Calculated properties

Compound & Symmetry & System & Method & Volume [Å³ per atom] \\
\hline
LiCu₃TiTe₄ & P4̄3m, #215 & biaxial ε∥ = +1.5%, (111) plane & PET-MAD-S 1.6 (machine-learned potential) & 25.5 \\